crystal; case; functional; remark; result; lab value
Ru(0001) on a corundum-type Al₂O₃(11−20) substrate; -; r²SCAN+rVV10; this method failed a lab check: a work of adhesion's change between two substrates; "work of separation 1.74 J/m²; work of adhesion (at most twice the metal's surface energy) 1.74 J/m²; contact angle 118 degrees"; -
YCuS₂(100)/InP(110) interface; -; r²SCAN+rVV10 with HSE06 band edges; -; "valence offset (film less substrate) -0.85 eV; conduction offset (film less substrate) 0.42 eV"; -
BaSnO₃(110) on top of SiO₂(100) (I-42d); -; r²SCAN+rVV10; -; shortest distance across 1.61 Å; -
Ni₃Si(100) on top of Y₂SiO₅(20-1); -; r²SCAN+rVV10; -; "shortest distance across 1.90 Å; interface dipole 1.36 eV"; -
BP(111)A on top of SiC(111)B (F-43m), lattice match 3; -; r²SCAN+rVV10; -; "work of separation 5.73 J/m²; shortest distance across 1.69 Å; interface dipole -0.06 eV"; -
MgLa deposited on AlGaAs₂(110); -; r²SCAN with HSE06 band edges; this method failed its lab check; "electron barrier 0.73 eV; hole barrier 1.01 eV"; -
CuAu(101) on an YF₃(010) substrate; -; r²SCAN+rVV10 with HSE06 band edges; -; electron barrier 4.41 eV; -
SrTiN₂(001) on top of cubic ZnS(100); -; r²SCAN+rVV10; -; "work of separation 1.35 J/m²; shortest distance across 1.95 Å; interface dipole -2.33 eV"; -
CdTe/Cd0.375Mg0.625Te on CdTe(001); -; HSE06 + SOC; -; "electron barrier from the first layer into the second 0.558 eV; hole barrier from the first layer into the second 0.394 eV; calculated first layer's gap 1.266 eV; calculated second layer's gap 2.219 eV"; -
YOF(0001)/TiO₂(110) (P4₂/mnm) interface; -; r²SCAN+rVV10 with HSE06 band edges; -; "valence offset (film less substrate) -0.35 eV; conduction offset (film less substrate) 2.94 eV"; -
ZrW₂(111) on top of MgF₂(101); -; r²SCAN+rVV10; -; "shortest distance across 2.15 Å; interface dipole 0.12 eV"; -
a-Sr₀.₈Nb₀.₂O₁.₃/4H-SiC stack; -; dielectric-dependent PBE0; a learned potential made the glass; calculated insulator gap 5.031 eV; -
F-43m GaAs(110) on P-4m2 AlInP2(112) [zincblende (110)], fit 2; -; r²SCAN+rVV10 with dielectric-dependent hybrid r²SCAN band edges; not checked against measurements; "valence offset (film less substrate) 0.71 eV; conduction offset (film less substrate) -0.31 eV"; the interface of GaAs with In0.5Al0.5P: valence band offset = 0.62 eV (GaAs's edge is the higher), conduction band offset = 0.31 eV (In0.5Al0.5P's edge is the higher)
Si(111)/WSi₂(110) heterointerface with B atoms occupying Si sites; sheet concentration of 1.95×10¹⁴ atoms/cm²; DFT-r2SCAN; "a lone dopant may differ; an idealized interface; this method failed its lab check"; "electron barrier 0.65 eV; hole barrier 0.13 eV"; -
amorphous SiO2/largely crystalline HfO2 with an oxide layer of 75% Be and 25% Y; -; DFT-r2SCAN; a learned potential made the glass; "threshold shift -0.084 V; added thickness 1.469 Å; energy per cation from its crystalline oxide 0.329 eV"; -
1L-BiOBr on a TaC(100) electrode; -; r²SCAN+rVV10; -; "unrelaxed work of separation 0.473 J/m²; spacing 3.196 Å; work function of the contact 3.597 eV; change of vacuum level on adding the sheet 0.648 eV"; -
W(110) on Mg-ended KMgF3(001) (cubic perovskite structure); -; r²SCAN+rVV10; -; spacing 2.42 Å; -
LaSn₃ deposited on Ga₂AsSb(110); -; r²SCAN with HSE06 band edges; this method failed its lab check; "electron barrier 0.30 eV; hole barrier 0.12 eV"; -
a-Ga₀.₆Al₀.₄O₁.₅/1L-MoS₂ stack; -; DFT-r2SCAN; "a learned potential made the glass; this method failed its lab check"; "insulator density 4.226 g/cm³; insulator's optical permittivity 3.096"; -
BaZrO₃/BiLuₓY₁₋ₓO₃ (x = 0.25) heterostructure, strained to BaZrO₃ (001); -; a dielectric-dependent hybrid + SOC; this method failed a lab check: barrier for electrons; electron barrier from the first layer into the second -0.419 eV; -
Rh₃Se₈ deposited on Si(001); -; r²SCAN with HSE06 band edges; this method failed its lab check; "electron barrier 0.23 eV; hole barrier 0.89 eV"; -
PbSe(111) on top of trigonal La₂O₃(0001); -; r²SCAN+rVV10; -; "work of separation 0.30 J/m²; shortest distance across 2.46 Å; interface dipole 0.40 eV"; -
CoPt deposited on Ga₂AsSb(001); -; r²SCAN with HSE06 band edges; this method failed its lab check; "electron barrier 0.22 eV; hole barrier 0.19 eV"; -
Ag(110) on top of In₄Sn₃O₁₂(001); -; r²SCAN+rVV10; -; "shortest distance across 2.23 Å; interface dipole -0.89 eV"; -
Tl deposited on Si(001); -; r²SCAN with HSE06 band edges; -; "electron barrier 0.66 eV; hole barrier 0.46 eV"; -
Co₂Si(001) on top of rhombohedral GeTe(11-20); -; r²SCAN+rVV10; this method failed a lab check: work of separation; work of separation 2.37 J/m²; -
Ag(111) on a LaScO₃(001) substrate; -; r²SCAN+rVV10 with HSE06 band edges; -; electron barrier 2.78 eV; -
Rh(111) on Al2SiO5(101) (andalusite structure); -; r²SCAN+rVV10 with HSE06 band edges; -; electron barrier 3.20 eV; -
PtSi(100)/tetragonal BaTiO₃(100) interface; -; r²SCAN+rVV10 with HSE06 band edges; this method failed a lab check: a barrier's change between two metals on one substrate; "electron barrier 0.13 eV; hole barrier 3.15 eV"; -
MnAl(001) on top of RuTe₂(100); -; r²SCAN+rVV10; this method failed a lab check: work of separation; work of separation 2.06 J/m²; -
I4/mcm CuAl2(211) on P-4m2 InGaSb2(100) [zincblende (110)]; -; r²SCAN+rVV10; this method failed a lab check: work of separation; work of separation 1.10 J/m²; -
NbSn2 on GaN(0001); -; DFT-r2SCAN; -; interface energy 1.56 J/m²; -